First-principles data

| formula | symmetry | system | functional | calculated band gap [eV] |
|---|---|---|---|---|
| W6Mo | Fmmm | (010) surface, 8.9 Å film | HSE06 | 0.0 |